Simulation summary

Compound & Symmetry & Theory & Result \\
\hline
potassium tetrafluoromanganate(III) & P2$_{1}$/c, monoclinic & r2SCAN+U & rms vibrational amplitude of K in the a direction at 298 K 0.139 Å; rms displacement u$_{rms}$ of K along [010] at T = 298 K 0.132 Å; rms displacement of K along c at 298 K 0.131 Å; rms vibrational amplitude of Mn in the a direction at 298 K 0.097 Å; rms displacement u$_{rms}$ of Mn along [010] at T = 298 K 0.089 Å; rms displacement of Mn along c at 298 K 0.084 Å \\
MoNi3 & Pmmn & DFT-r2SCAN & ħω_p,a 2.8 eV; ħω_p,b 5.7 eV; plasma energy along the c axis 2.4 eV \\